Calculated properties

Formula  Space group  Case  Method  Remark  Result
Ru2Al3  I4/mmm  0.2 at.% excess Al  RPBE + transition-state theory with r2SCAN vibrations  the same calculation in r2SCAN missed its lab check on diffusion in compounds; uses lower magnetic states in which it wasn't relaxed; a lower path may exist  Arrhenius activation energy of the basal-plane mass-transport diffusion coefficient of complete formula units (not a tracer coefficient) at 300 °C 3.28 eV; log10 D of whole formula units (D in cm²/s, net transport, not tracer) at 100 °C, perpendicular to the c axis -45.7; log10 D of whole formula units (D in cm²/s, net transport, not tracer) at 300 °C, perpendicular to the c axis -30.9; log10 D of whole formula units (D in cm²/s, net transport, not tracer) at 400 °C, perpendicular to the c axis -26.5
tetragonal Re₂Al  I4/mmm  0.2 at.% excess Al  RPBE + transition-state theory with r2SCAN vibrations  the same calculation in r2SCAN missed its lab check on diffusion in compounds; the path's top is no true saddle, so the barrier is a little low; a lower path may exist  Ea of the formula-unit net-transport diffusivity (not tracer) at 300 °C, ∥ c 5.49 eV; log10 Dc of whole formula units (Dc in cm²/s, net transport along c, not tracer) at 100 °C -74.6; log10 Dc of whole formula units (Dc in cm²/s, net transport along c, not tracer) at 300 °C -48.7; log10 Dc of whole formula units (Dc in cm²/s, net transport along c, not tracer) at 400 °C -41.5
orthorhombic HfSi  Pnma  0.2 at.% excess Hf  RPBE + transition-state theory with r2SCAN vibrations  the same calculation in r2SCAN missed its lab check on diffusion in compounds; a lower path may exist  activation energy for net-transport (non-tracer) diffusion of whole formula units along the a axis at 300 °C 3.19 eV; base-10 logarithm of the formula-unit diffusion coefficient for net, non-tracer transport parallel to a, in cm²/s, at 100 °C -47.8; base-10 logarithm of the formula-unit diffusion coefficient for net, non-tracer transport parallel to a, in cm²/s, at 300 °C -32.2; base-10 logarithm of the formula-unit diffusion coefficient for net, non-tracer transport parallel to a, in cm²/s, at 400 °C -28.1
cubic NiSi₂  Fm3̄m  0.2 at.% excess Ni  PBEsol + transition-state theory with r2SCAN vibrations  the same calculation in r2SCAN missed its lab check on diffusion in compounds; which defect holds an off-stoichiometry is unsure; leaves out a mechanism that could be faster  Arrhenius activation energy of the mass-transport diffusion coefficient of complete formula units (not a tracer coefficient) at 300 °C 2.11 eV; lg(D/(cm²/s)) for net, non-tracer transport of entire formula units, T = 100 °C -33.4; lg(D/(cm²/s)) for net, non-tracer transport of entire formula units, T = 300 °C -23.5; lg(D/(cm²/s)) for net, non-tracer transport of entire formula units, T = 400 °C -20.7
tetragonal Al₃V  I4/mmm  0.2 at.% excess Al, D022 structure  r2SCAN + transition-state theory with r2SCAN vibrations  this method missed its lab check on diffusion in compounds; uses lower magnetic states in which it wasn't relaxed; a lower path may exist  Arrhenius activation energy of the basal-plane mass-transport diffusion coefficient of complete formula units (not a tracer coefficient) at 300 °C 3.77 eV; log10 D of whole formula units (D in cm²/s, net transport, not tracer) at 100 °C, perpendicular to the c axis -52.1; log10 D of whole formula units (D in cm²/s, net transport, not tracer) at 300 °C, perpendicular to the c axis -34.3; log10 D of whole formula units (D in cm²/s, net transport, not tracer) at 400 °C, perpendicular to the c axis -29.4; pre-exponential factor of the net-transport (non-tracer) diffusion coefficient of whole formula units in the basal plane 0.07 cm²/s; ΔV* of the net-transport diffusivity of whole formula units (not tracer), in the basal plane 0.47 atomic volumes
tetragonal W₅Si₃  I4/mcm  0.2 at.% excess W  r2SCAN + transition-state theory with r2SCAN vibrations  this method missed its lab check on diffusion in compounds; leaves out a mechanism that could be faster; a lower path may exist  Arrhenius activation energy of the basal-plane mass-transport diffusion coefficient of complete formula units (not a tracer coefficient) at 300 °C 5.78 eV; log10 D of whole formula units (D in cm²/s, net transport, not tracer) at 100 °C, perpendicular to the c axis -80.4; log10 D of whole formula units (D in cm²/s, net transport, not tracer) at 300 °C, perpendicular to the c axis -53.1; log10 D of whole formula units (D in cm²/s, net transport, not tracer) at 400 °C, perpendicular to the c axis -45.5; pre-exponential factor of the net-transport (non-tracer) diffusion coefficient of whole formula units in the basal plane 0.006 cm²/s; ΔV* of the net-transport diffusivity of whole formula units (not tracer), in the basal plane 1.23 atomic volumes
hexagonal TaSi₂  P6₂22  stoichiometric crystal  RPBE + transition-state theory with r2SCAN vibrations  the same calculation in r2SCAN missed its lab check on diffusion in compounds; a lower path may exist  Arrhenius activation energy of the basal-plane mass-transport diffusion coefficient of complete formula units (not a tracer coefficient) at 300 °C 5.79 eV; log10 D of whole formula units (D in cm²/s, net transport, not tracer) at 100 °C, perpendicular to the c axis -78.0; log10 D of whole formula units (D in cm²/s, net transport, not tracer) at 300 °C, perpendicular to the c axis -50.6; log10 D of whole formula units (D in cm²/s, net transport, not tracer) at 400 °C, perpendicular to the c axis -43.1
orthorhombic LuSi  Cmcm  stoichiometric crystal  PBEsol + transition-state theory with r2SCAN vibrations  the same calculation in r2SCAN missed its lab check on diffusion in compounds; a lower path may exist  Ea of the formula-unit net-transport diffusivity (not tracer) at 300 °C, ∥ c 4.51 eV; log10 Dc of whole formula units (Dc in cm²/s, net transport along c, not tracer) at 100 °C -61.5; log10 Dc of whole formula units (Dc in cm²/s, net transport along c, not tracer) at 300 °C -40.2; log10 Dc of whole formula units (Dc in cm²/s, net transport along c, not tracer) at 400 °C -34.3
cubic PtAl₂  Fm3̄m  0.2 at.% excess Pt  RPBE + transition-state theory with r2SCAN vibrations  the same calculation in r2SCAN missed its lab check on diffusion in compounds; a lower path may exist  Arrhenius activation energy of the mass-transport diffusion coefficient of complete formula units (not a tracer coefficient) at 300 °C 2.35 eV; lg(D/(cm²/s)) for net, non-tracer transport of entire formula units, T = 100 °C -34.6; lg(D/(cm²/s)) for net, non-tracer transport of entire formula units, T = 300 °C -23.5; lg(D/(cm²/s)) for net, non-tracer transport of entire formula units, T = 400 °C -20.4